DFT results

Within ωB97M-V//ωB97X-D3(BJ), gaseous Cu(SiH3)(dmap) (dmap: 1-dimethylamino-2-propoxide) is found to have a spin multiplicity M of the ground electronic state of 2.